DFT results

[transition-state theory on rev-vdW-DF2//r2SCAN+rVV10] non-crystalline Si3N4 with 4.3 surface NH2 and 4.3 surface NH per square nanometer, reaction RuO4 → RuO4* (in which the surface's Si-N bond parts) at a full inhibitor layer of acetic acid (bound by AcOH + NH2* → C2H3O2* + NH3; 4.3 per nm²), 1.16 nm² periodic slab, gas held at 10 Pa (remark: not checked against measurements; from a constrained structure, not a true saddle; its edge-sharing tetrahedra may be unusually reactive; its electronic state is in doubt; one patch of a glass that a learned potential made; the final products' energy is unknown; the slab has a lower form; with estimated vibrations): log10 of the net rate per site in s⁻¹, ignoring competing reactions (150 °C) = -45.1, log10 of the net rate per site in s⁻¹, ignoring competing reactions (250 °C) = -36.3, log10 of the net rate per site in s⁻¹, ignoring competing reactions (350 °C) = -30.3
[transition-state theory on rev-vdW-DF2//r2SCAN+rVV10] clean (0001) facet of Ru, reaction Hf(OtBu)4 → C16H35HfO4* + H* (by C-H scission; Hf(OtBu)4 = tetrakis(tert-butoxo)hafnium) at a full inhibitor layer of (dimethylamino)trimethylsilane (bound by SiMe3(NMe2) → SiC5H14N* + ½ H2; 1.9 per nm²), less one molecule per cell,, 1.57 nm² periodic slab, gas held at 10 Pa (remark: not checked against measurements; an unconfirmed saddle; assumes that the H is carried off; the inhibitors move aside, over an unknown barrier; with estimated vibrations): log10 of the net rate per site in s⁻¹, ignoring competing reactions (150 °C) = 0.3, log10 of the net rate per site in s⁻¹, ignoring competing reactions (250 °C) = -0.9, log10 of the net rate per site in s⁻¹, ignoring competing reactions (350 °C) = -1.6
[transition-state theory on optB88-vdW//r2SCAN+rVV10] amorphous Al2O3 with 7.2 OH per nm², reaction O-H* + MoCl5 → O-MoCl4* + HCl at a full inhibitor layer of methanethiol (bound by MeSH + OH* → CH3S* + H2O; 4.5 per nm²), less one molecule per cell,, 1.11 nm² cell, gas at 10 Pa (remark: not checked against measurements; an unconfirmed saddle; one patch of a glass that a learned potential made; the slab has a lower form; with estimated vibrations): log10 of the net rate per site in s⁻¹, ignoring competing reactions (250 °C) = -7.0, log10 of the net rate per site in s⁻¹, ignoring competing reactions (400 °C) = -5.4, log10 of the net rate per site in s⁻¹, ignoring competing reactions (550 °C) = -4.8
[transition-state theory on HSE06-D3(BJ)//r2SCAN+rVV10] amorphous SiO2 bearing 4.1 fluorine atoms per square nanometer, reaction BuSH → SBu* + H* (by S-H scission, opening one of the surface's Si-O bonds; BuSH = butanethiol), 1.45 nm² periodic slab, gas held at 10 Pa (remark: r2SCAN+rVV10 missed its lab check on sticking probabilities; an unconfirmed saddle; one patch of a glass that a learned potential made; the product can fall back, so it assumes a further step that takes 1 s; the slab has a lower form; with estimated vibrations): log10 of the net rate per site in s⁻¹, ignoring competing reactions (150 °C) = -12.8, log10 of the net rate per site in s⁻¹, ignoring competing reactions (250 °C) = -11.2, log10 of the net rate per site in s⁻¹, ignoring competing reactions (350 °C) = -11.5, log10 of the net rate per site in s⁻¹, ignoring competing reactions (450 °C) = -11.7
[transition-state theory on rev-vdW-DF2//r2SCAN+rVV10] clean (110) facet of W, reaction HfCp(NMe2)3 → C11H22HfN3* + H* (by C-H scission; HfCp(NMe2)3 = (cyclopentadienyl)tris(dimethylamido)hafnium) at a full inhibitor layer of ethanethiol (bound by EtSH → C2H5S* + ½ H2; 6.1 per nm²), less one molecule per cell,, 1.48 nm² periodic slab, gas held at 10 Pa (remark: not checked against measurements; a product has no bond to the surface, and might desorb; assumes that the H is carried off; with estimated vibrations): log10 of the net rate per site in s⁻¹, ignoring competing reactions (150 °C) = -12.3, log10 of the net rate per site in s⁻¹, ignoring competing reactions (250 °C) = -11.3, log10 of the net rate per site in s⁻¹, ignoring competing reactions (350 °C) = -10.6
[transition-state theory on HSE06-D3(BJ)//r2SCAN+rVV10] amorphous HfO2 with 6.7 OH per nm², reaction MoO2Cl2 → MoO2Cl* + Cl* at a full inhibitor layer of (dimethylamino)trimethylsilane (bound by SiMe3(NMe2) + H* → SiC3H9* + C2H7N; 2.5 per nm²), 1.19 nm² cell, gas at 10 Pa (remark: not checked against measurements; in the adsorbed product the ligand only bridges to the surface; one patch of a glass that a learned potential made; the product can fall back, so it assumes a further step that takes 1 s; with estimated vibrations): log10 of the net rate per site in s⁻¹, ignoring competing reactions (250 °C) = -7.3, log10 of the net rate per site in s⁻¹, ignoring competing reactions (400 °C) = -8.6, log10 of the net rate per site in s⁻¹, ignoring competing reactions (550 °C) = -9.5